HSE06 + SOC predicts that electrons in SrIn2 (P63/mmc) has a highest power factor over relaxation time (300 K) of 12 ×10¹⁰ W/(m K² s), a highest power factor over relaxation time (600 K) of 40 ×10¹⁰ W/(m K² s) and a highest power factor over relaxation time (900 K) of 69 ×10¹⁰ W/(m K² s).
r2SCAN predicts that AuRhS2 (C2/c) has a vibrational free energy (50 K) of 42 meV/atom, a vibrational free energy (100 K) of 38 meV/atom, a vibrational free energy (200 K) of 22 meV/atom, a vibrational free energy (298 K) of -4 meV/atom, a vibrational free energy (600 K) of -125 meV/atom and a vibrational free energy (1000 K) of -343 meV/atom.
r2SCAN gives cubic Ta<sub>4</sub>Ni<sub>2</sub>C (Fd-3m) a rms displacement along one axis at 0 K (Ta) of 0.028 Å, a rms displacement along one axis at 0 K (Ni) of 0.041 Å and a rms displacement along one axis at 0 K (C) of 0.048 Å.
r²SCAN+rVV10 predicts that monoclinic tantalum trisulphide (P2<sub>1</sub>/m) (temperature: 300 K) has a frequency below which heat is carried (50%) of 52 cm-1 and a frequency below which heat is carried (90%) of 127 cm-1.
r2SCAN gives hexagonal Ti<sub>4</sub>GeN<sub>3</sub> (P6<sub>3</sub>/mmc) a rms displacement along one axis at 0 K (Ti) of 0.038 Å, a rms displacement along one axis at 0 K (Ge) of 0.042 Å and a rms displacement along one axis at 0 K (N) of 0.049 Å.
r2SCAN gives hexagonal Ca<sub>6</sub>Sn<sub>2</sub>Ge (P-62m) (temperature: 300 K) a frequency below which heat is carried in 100 nm grains (50%) of 53 cm-1 and a frequency below which heat is carried in 100 nm grains (90%) of 134 cm-1.
r2SCAN gives ThCr2Si2-type YIr<sub>2</sub>Si<sub>2</sub> (remark: without LO-TO splitting) a highest zone-center phonon of 487 cm-1.
r²SCAN+rVV10 predicts that hexagonal BaAuAs (P6<sub>3</sub>/mmc) (remark: may be too low, without LO-TO splitting) has a highest phonon frequency of 196 cm-1.
r²SCAN + SOC predicts that electrons in Cd(OH)Cl (P63mc) has a Seebeck coefficient at 300 K (doping 1e+18 per cm³) of -350 μV/K, a Seebeck coefficient at 300 K (doping 1e+19 per cm³) of -166 μV/K and a Seebeck coefficient at 300 K (doping 1e+20 per cm³) of -45 μV/K.
HSE06 + SOC gives tetragonal Tl<sub>2</sub>HgGeTe<sub>4</sub> (I-42m) a undoped Seebeck coefficient (300 K) of -324 μV/K, a undoped Seebeck coefficient (600 K) of -205 μV/K and a undoped Seebeck coefficient (900 K) of -170 μV/K.
r²SCAN+U gives Mg3NiO4 (Cmmm) (at 600 K) a lattice thermal conductivity of 15 W/(m K), an isotopically pure lattice thermal conductivity of 15 W/(m K), a lattice thermal conductivity in 100 nm grains of 9.0 W/(m K), a lattice thermal diffusivity of 3.5 mm²/s, an isochoric heat capacity of 4.16 MJ/(m³ K) and a heat capacity weighted anharmonic linewidth percent of frequency of 2.3.
HSE06 gives holes in CsTmS2 (R-3m) a highest power factor over relaxation time (300 K) of 11 ×10¹⁰ W/(m K² s), a highest power factor over relaxation time (600 K) of 32 ×10¹⁰ W/(m K² s) and a highest power factor over relaxation time (900 K) of 57 ×10¹⁰ W/(m K² s).
r²SCAN+U gives rhombohedral MgNi<sub>4</sub>O<sub>8</sub> (R-3m) (temperature: 600 K) a median speed (heat carriers along the worst direction) of 2.3 km/s and a median lifetime (heat carriers along the worst direction) of 11 ps.
r2SCAN predicts that cubic Cu<sub>3</sub>MoS<sub>4</sub> (P-43m) (temperature: 300 K) has a frequency below which heat is carried in 100 nm grains (50%) of 47 cm-1 and a frequency below which heat is carried in 100 nm grains (90%) of 89 cm-1.
r2SCAN gives tetragonal Hf<sub>4</sub>AlAs (I422) a superconducting temperature at other mu star (0.10) of 0.00 K and a superconducting temperature at other mu star (0.16) of 0.00 K.
r²SCAN + SOC predicts that hafnium indium carbide MAX phase (remark: The undoped crystal's own electrons and holes change the coefficient by 10 μV/K or more up to 10²¹ per cm³ at 300 K, up to 10²¹ at 600 K and up to 10²¹ at 900 K, and the second set's often at heavier doping and lower temperature too. Those values hang on the overlap, and on giving electrons and holes the same relaxation time. r2SCAN can close a real gap) has a undoped carriers of each sign (300 K) of 8.6e+21 per cm³, a undoped carriers of each sign (600 K) of 8.7e+21 per cm³ and a undoped carriers of each sign (900 K) of 8.7e+21 per cm³.